{"compound": "SrSi2 (strontium disilicide)", "space_group": "R-3m", "system": "neutral H in an interstitial position (H_i), 24-atom cell, Si-rich growth conditions", "method": "rev-vdW-DF2", "remark": "doubtful: it includes the strain energy of another functional's geometry", "defect formation enthalpy ΔHf [eV]": 0.23}
{"compound": "Ta3V8Au", "space_group": "P3m1", "system": "neutral V vacancy (site 3 of 4), 36-atom cell, from the pure elements", "method": "GGA-PBEsol", "defect formation enthalpy ΔHf [eV]": 2.44}
{"compound": "LaTi2FeO6", "space_group": "R3", "system": "neutral Ti-on-La antisite, 40-atom cell, from the pure elements", "method": "r²SCAN", "defect formation enthalpy ΔHf [eV]": 2.18}
{"compound": "Cd4Sn5GeO16", "space_group": "P-1", "system": "neutral Ge self-interstitial (Ge_i), supercell size: 26 atoms, reference: pure elements", "method": "r²SCAN", "defect formation enthalpy ΔHf [eV]": 1.26}
{"compound": "TaIrAl", "space_group": "P-62m", "system": "neutral Ta-on-Al antisite defect (Ta_Al), supercell size: 27 atoms, reference: pure elements", "method": "GGA-PBEsol", "defect formation enthalpy ΔHf [eV]": 1.54}
{"compound": "PbSnO3 (lead metastannate)", "space_group": "C2/c", "system": "neutral Sn vacancy (V_Sn) (site 1 of 2), supercell size: 40 atoms, reference: pure elements", "method": "GAM", "remark": "doubtful: it includes the strain energy of another functional's geometry", "defect formation enthalpy ΔHf [eV]": 5.34}
{"compound": "Zn2SeTe", "space_group": "P3m1", "system": "neutral Zn vacancy (site 6 of 8), 48-atom cell, from the pure elements", "method": "r²SCAN", "defect formation enthalpy ΔHf [eV]": 2.25}
{"compound": "ScPtIn2", "space_group": "C2/m", "system": "neutral O in an interstitial position (O_i), supercell size: 32 atoms, reference: pure elements", "method": "HSE", "remark": "doubtful: it includes the strain energy of another functional's geometry", "defect formation enthalpy ΔHf [eV]": -2.24}
{"compound": "NiAl (nickel monoaluminide)", "space_group": "P-3m1", "system": "neutral Al-on-Ni antisite defect (Al_Ni) (next to 3 Al and 9 Ni), 54-atom cell, Al-rich growth conditions", "method": "PET-OMat-S (machine-learned potential)", "defect formation enthalpy ΔHf [eV]": -1.04}
{"compound": "NpB2C", "space_group": "R-3m", "system": "neutral C-on-B antisite, 24-atom cell, from the pure elements", "method": "DFT-LDA", "remark": "doubtful: it includes the strain energy of another functional's geometry", "defect formation enthalpy ΔHf [eV]": 0.85}
{"compound": "Cd5Zn5S8Se2", "space_group": "Cm", "system": "neutral Zn vacancy (V_Zn) (site 5 of 5), supercell size: 40 atoms, reference: pure elements", "method": "SOGGA", "remark": "doubtful: it includes the strain energy of another functional's geometry", "defect formation enthalpy ΔHf [eV]": 4.01}
{"compound": "Au4Cu3", "space_group": "I4/mmm", "system": "neutral Cu vacancy (13-fold site), 35-atom cell, Cu-rich", "method": "PET-OMAD-S (machine-learned potential)", "defect formation enthalpy ΔHf [eV]": 0.69}
{"compound": "Li4CuCl5", "space_group": "R3m", "system": "neutral Li vacancy (V_Li) (site 1 of 4), supercell size: 40 atoms, reference: pure elements", "method": "BEEF-vdW", "defect formation enthalpy ΔHf [eV]": 3.54}
{"compound": "Pd7B3", "space_group": "P6_3mc", "system": "neutral B self-interstitial (B_i), 40-atom cell, Pd-rich growth conditions", "method": "HSE", "remark": "doubtful: it includes the strain energy of another functional's geometry", "defect formation enthalpy ΔHf [eV]": 2.31}
{"compound": "MgHf4S8", "space_group": "C2/m", "system": "neutral Mg-on-Hf antisite (site 1 of 2), 26-atom cell, from the pure elements", "method": "r²SCAN", "defect formation enthalpy ΔHf [eV]": 0.59}
{"compound": "Ti3Ir2CuGaAl2", "space_group": "Amm2", "system": "neutral Ga-on-Al antisite, 27-atom cell, from the pure elements", "method": "r2SCAN+SOC", "defect formation enthalpy ΔHf [eV]": 0.14}
{"compound": "AgCu3Al2", "space_group": "P3m1", "system": "neutral Cu vacancy (V_Cu) (site 3 of 3), supercell size: 54 atoms, reference: pure elements", "method": "PET-MAD-S 1.6 (machine-learned potential)", "defect formation enthalpy ΔHf [eV]": 0.79}
{"compound": "CaCdI4", "space_group": "C2/m", "system": "neutral O interstitial, 36-atom cell, from the pure elements", "method": "r2SCAN+D3(BJ)", "defect formation enthalpy ΔHf [eV]": -0.45}
{"compound": "HfWTi2O8", "space_group": "C2/m", "system": "neutral W-on-Ti antisite defect (W_Ti), supercell size: 36 atoms, reference: pure elements", "method": "r2SCAN+D3(BJ)", "defect formation enthalpy ΔHf [eV]": 4.44}
{"compound": "CuCd2InSe4", "space_group": "Cm", "system": "neutral Cd-on-In antisite defect (Cd_In), supercell size: 32 atoms, reference: pure elements", "method": "PET-MAD-S 1.6 (machine-learned potential)", "defect formation enthalpy ΔHf [eV]": 0.27}
{"compound": "MgHf12Al3", "space_group": "P4/mmm", "system": "neutral H interstitial, 32-atom cell, from the pure elements", "method": "r²SCAN", "defect formation enthalpy ΔHf [eV]": -0.69}
{"compound": "In3GaP4", "space_group": "P-4m2", "system": "neutral P vacancy (next to 2 Ga and 2 In), 32-atom cell, from the pure elements", "method": "PET-MAD-S 1.6 (machine-learned potential)", "defect formation enthalpy ΔHf [eV]": 2.89}
{"compound": "Ca5Ag", "space_group": "C2/m", "system": "neutral Ag vacancy (V_Ag), 36-atom cell, Ca-rich growth conditions", "method": "GGA-PBEsol", "defect formation enthalpy ΔHf [eV]": 0.37}
{"compound": "Cd7S4Se2Te", "space_group": "R3m", "system": "neutral Se vacancy (V_Se) (site 2 of 2), supercell size: 42 atoms, reference: pure elements", "method": "r²SCAN", "defect formation enthalpy ΔHf [eV]": 3.03}